bare Rh(111) slab, N atom (in C4H10NSi; bonded to 2 C and Si) of reacted SiH3(NEt2) (split into C4H10NSi (on Rh) and 3 × H (on Rh)), surface concentration Γ = 1.01 nm⁻² by RPBE ΔSCF on r2SCAN+rVV10 geometries (remark: its lab check passed, but had no case like this; other products may be lower) -> core-level N 1s binding energy (from the Fermi level, calibrated to one measured line) 398.11 eV
nitrided SiO2 on Si0.75Ge0.25(110) strained to Si, N atom (bonded to 3 Si at 1.72 to 1.75 Å; 0.0 Å from the defect's centre; 0.2 Å into the Si0.75Ge0.25 from the interface) at an N dangling bond (backed by two Si) (charge 0; spin moment 1 μB; 0.2 Å into the Si0.75Ge0.25 from the interface) in a stack by HSE06 ΔSCF (remark: atoms' shifts narrowly missed their lab check; one small model of the interface; the mean of any spin-split line; the defect has rebonded away from its first site) -> core-level N 1s binding energy (from the valence band maximum of Si0.75Ge0.25, calibrated to one measured line) 397.16 eV
(111)-oriented TiN with one NH on every N site of the next growth layer, surface N atom (bonded to 2 H and 3 Ti; donating 2 H bonds to O; 0.1 Å above the adsorbate-free surface's top heavy atom) beside reacted MeSO3H (split into CH3O3S (with no bond to the surface) and H (on N)), surface concentration Γ = 1.08 nm⁻² by RPBE ΔSCF on r2SCAN+rVV10 geometries (remark: its lab check passed, but had no case like this; an idealized termination; other products may be lower) -> core-level N 1s binding energy (from the Fermi level, calibrated to one measured line) 397.59 eV, core-level N 1s binding-energy shift (relative to the substrate's own line) 0.37 eV
surface-hydroxylated bixbyite-structured In2O3(111) bearing 3.4 bridge-bonded OH per nm², N atom (in C4H12NSi; bonded to 2 C and Si, and to In of the surface) of the adsorbed product of the step O-H* + SiH2(NEt2)2 → O-SiH2(NEt2)* + HNEt2, surface concentration Γ = 0.56 nm⁻² by r2SCAN ΔSCF on r2SCAN+rVV10 geometries (remark: its lab check passed, but had no case like this; the product may have lower forms) -> core-level N 1s binding energy (from the vacuum level of the adsorbate-free surface, calibrated to one measured line) 403.08 eV
hydroxylated wurtzite ZnO(0001) (5.6 bridging OH/nm²), N atom (in NH2; bonded to 2 H, and to 2 Zn of the surface) of the adsorbed product of the step OH* + NH3 → NH2* + H2O, surface concentration Γ = 0.92 nm⁻² by HSE06 ΔSCF on r2SCAN+rVV10 geometries (remark: the slab has an unscreened polarization field; the slab's own field lowers the top's lines by roughly 0.2 eV against the substrate's; the product may have lower forms) -> core-level N 1s binding energy (from the vacuum level of the adsorbate-free surface, calibrated to one measured line) 401.28 eV
bare monoclinic HfO2(001), N atom (bonded to H and 2 C, and to Hf of the surface) of intact adsorbed HNMe2, coverage 0.95 per nm² by HSE06 ΔSCF on r2SCAN+rVV10 geometries (remark: its lab check passed, but had no case like this; the surface is metastable, as it has a lower form) -> core-level N 1s binding energy (from the vacuum level of the adsorbate-free surface, calibrated to one measured line) 405.96 eV
(101) face of alpha-cristobalite SiO2 carrying 4.9 hydroxyls per square nanometre as single silanols, N atom (in C5H15N2O3Sn; bonded to 2 C and Sn; accepting an H bond from O; one of 2 alike) of the adsorbed product of the step O-SnMe(NMe2)2* + O3 → O-Sn(NMe2)2(OOOMe)* (earlier: SnMe(NMe2)3 binds at O-H and loses NMe2 as HNMe2), surface concentration Γ = 0.61 nm⁻² by r2SCAN ΔSCF on r2SCAN+rVV10 geometries (remark: its lab check passed, but had no case like this; the product may have lower forms) -> core-level N 1s binding energy (from the vacuum level of the adsorbate-free surface, calibrated to one measured line) 404.56 eV
GaN(10-10), with one F on each top Ga and one H on each top N, N atom (in C8H25HfN4; bonded to H, 2 C and Hf; donating an H bond to N) of reacted Hf(NMe2)4 (turned into C8H25HfN4 (with H from the slab, on F)), surface concentration Γ = 1.01 nm⁻² by HSE06 ΔSCF on r2SCAN+rVV10 geometries (remark: its lab check passed, but had no case like this; other products may be lower) -> core-level N 1s binding energy (from the vacuum level of the adsorbate-free surface, calibrated to one measured line) 405.52 eV, core-level N 1s binding-energy shift (relative to the substrate's own line) 1.64 eV
bare W(110) slab, N atom (bonded to 2 C and Hf) of intact adsorbed Hf(NEtMe)4, surface concentration Γ = 0.67 nm⁻² by r2SCAN ΔSCF on r2SCAN+rVV10 geometries (remark: its lab check passed, but had no case like this; the hole is probably overscreened in this small cell; a charge-transfer final state, so the main line may lie higher) -> core-level N 1s binding energy (from the Fermi level, calibrated to one measured line) 398.10 eV
β-Si3N4 (10-10) with surface densities of 4.5 nm⁻² for NH2 and 4.5 nm⁻² for NH, surface N atom (bonded to 2 H and Si, and to Al of the adsorbate; donating 2 H bonds to N; 0.1 Å above the adsorbate-free surface's top heavy atom) beside intact adsorbed AlMe3, surface concentration Γ = 0.76 nm⁻² by HSE06 ΔSCF on r2SCAN+rVV10 geometries (remark: its lab check passed, but had no case like this) -> core-level N 1s binding energy (from the vacuum level of the adsorbate-free surface, calibrated to one measured line) 402.83 eV, core-level N 1s binding-energy shift (relative to the substrate's own line) 1.43 eV
clean h-La2O3(0001) surface, N atom (bonded to 2 C and Hf, and to La of the surface; one of 3 alike) of intact adsorbed Hf(NMe2)4, surface concentration Γ = 0.83 nm⁻² by r2SCAN ΔSCF on r2SCAN+rVV10 geometries (remark: its lab check passed, but had no case like this; a little less sure, as it converged slowly) -> core-level N 1s binding energy (from the vacuum level of the adsorbate-free surface, calibrated to one measured line) 402.41 eV
(2×1)-reconstructed Ge(100) surface with one Ge–OH and one Ge–H per dimer, all Ge–OH on the same side of the row, N atom (in F2N; bonded to 2 F, and to Ge of the surface) of reacted NF3 (split into F2N (on Ge) and F (on Ge)), surface concentration Γ = 0.78 nm⁻² by r2SCAN ΔSCF on r2SCAN+rVV10 geometries (remark: other products may be lower; less sure, as electrons probably drifted into a level that the hole pulls down) -> core-level N 1s binding energy (from the vacuum level of the adsorbate-free surface, calibrated to one measured line) 406.85 eV